r²SCAN run on wurtzite AlN with 16.7% Ca and 16.7% Hf on the cation sublattice, (0001) film, ε_xx = ε_yy = -1%, single SQS cell (Al32Ca8Hf8N48), single ferroelectric domain (remark: the same calculation in r2SCAN+rVV10 missed its lab check) finished: d33,eff of a clamped film along the film normal = 5.83 pm/V
PBEsol run on Y-substituted polar orthorhombic HfO2 with Y on 6.25% of cation sites and 1.56% of the O sites vacant to compensate it, (001) film, -3% biaxial strain, Hf30Y2O63 SQS cell, single domain, axis 1 = long axis, axis 3 ∥ P (fluorite reference) (remark: not checked against measurements; functionals disagree widely) finished: d33,eff of a clamped film along the film normal = -1.16 pm/V
PBEsol run on wurtzite Al0.75Sc0.25N with O on 6.25% of the anion sites and compensating vacancies on 2.08% of the cation sites, (0001) film at +2% biaxial strain, one quasi-random Al35Sc12N45O3 cell, single domain (remark: the same calculation in r2SCAN+rVV10 missed its lab check) finished: d33,eff of a clamped film along the film normal = 15.48 pm/V
PBEsol run on wurtzite AlN alloyed with Sc at 41.7% of the cation sites, no applied stress, one SQS realization with cell contents Al28Sc20N48, uniformly poled (one domain) (remark: functionals disagree widely) finished: d33,f (clamped film, along c) = 22.38 pm/V
r2SCAN+rVV10 run on wurtzite GaN alloyed with Y at 8.33% of the cation sites, (0001) film, ε_xx = ε_yy = 0%, single SQS cell (Ga44Y4N48), single ferroelectric domain (remark: this method missed its lab check) finished: d33,eff of a clamped film along the film normal = 3.39 pm/V
r²SCAN run on polar orthorhombic (Pca21) Hf0.5Zr0.5O2 with Lu on 6.25% of the cation sites and compensating vacancies on 1.56% of the O sites, (111) film at -2% biaxial strain, one quasi-random Hf15Zr15Lu2O63 cell, single domain, axis 1 the long one and 3 along the polarization as counted from fluorite (remark: not checked against measurements) finished: d33,eff of a clamped film along the film normal = -3.16 pm/V
r2SCAN+rVV10 run on wurtzite GaN alloyed with Sc at 50% of the cation sites, (0001) film, ε_xx = ε_yy = -2%, single SQS cell (Ga24Sc24N48), single ferroelectric domain (remark: this method missed its lab check) finished: d33,eff of a clamped film along the film normal = 8.81 pm/V
r2SCAN+rVV10 run on polar orthorhombic (Pca21) HfO2, (111) film, -3% biaxial strain, single domain, axis 1 = long axis, axis 3 ∥ P (fluorite reference) (remark: not checked against measurements) finished: d33,eff of a clamped film along the film normal = -3.03 pm/V
LDA run on Y-substituted polar orthorhombic Hf0.5Zr0.5O2 with Y on 6.25% of cation sites and 1.56% of the O sites vacant to compensate it, (001) film, +2% biaxial strain, Hf15Zr15Y2O63 SQS cell, single domain, axis 1 = long axis, axis 3 ∥ P (fluorite reference) (remark: not checked against measurements) finished: d33,eff of a clamped film along the film normal = -5.88 pm/V
r2SCAN+rVV10 run on polar orthorhombic (Pca21) ZrO2 with Ga on 6.25% of the cation sites and compensating vacancies on 1.56% of the O sites, (111) film at +1% biaxial strain, one quasi-random Zr30Ga2O63 cell, single domain, axis 1 the long one and 3 along the polarization as counted from fluorite (remark: not checked against measurements) finished: d33,eff of a clamped film along the film normal = -1.03 pm/V
LDA run on polar orthorhombic (Pca21) ZrO2, (111) film, -3% biaxial strain, single domain, axis 1 = long axis, axis 3 ∥ P (fluorite reference) (remark: not checked against measurements) finished: d33,eff of a clamped film along the film normal = -4.16 pm/V
PBEsol run on wurtzite AlN with 16.7% Mg and 16.7% Si on the cation sublattice, (0001) film, ε_xx = ε_yy = 0%, single SQS cell (Al32Mg8Si8N48), single ferroelectric domain (remark: the same calculation in r2SCAN+rVV10 missed its lab check) finished: d33,eff of a clamped film along the film normal = 4.72 pm/V
LDA run on wurtzite GaN with B on 4.17% of the cation sites, (0001) film at -1% biaxial strain, one quasi-random Ga46B2N48 cell, single domain (remark: the same calculation in r2SCAN+rVV10 missed its lab check) finished: d33,eff of a clamped film along the film normal = 1.50 pm/V
r2SCAN+rVV10 run on Ca-substituted polar orthorhombic ZrO2 with Ca on 3.12% of cation sites and 1.56% of the O sites vacant to compensate it, (111) film, +2% biaxial strain, Zr31CaO63 SQS cell, single domain, axis 1 = long axis, axis 3 ∥ P (fluorite reference) (remark: not checked against measurements) finished: d33,eff of a clamped film along the film normal = 1.02 pm/V
r2SCAN+rVV10 run on wurtzite ZnO alloyed with Be at 25% of the cation sites, (0001) film, ε_xx = ε_yy = -2%, single SQS cell (Zn36Be12O48), single ferroelectric domain (remark: this method missed its lab check; linear only in small strains) finished: d33,eff of a clamped film along the film normal = 2.18 pm/V
PBEsol run on wurtzite GaN with 16.7% Ca and 16.7% Si on the cation sublattice, (0001) film, ε_xx = ε_yy = +2%, single SQS cell (Ga32Ca8Si8N48), single ferroelectric domain (remark: the same calculation in r2SCAN+rVV10 missed its lab check) finished: d33,eff of a clamped film along the film normal = 4.57 pm/V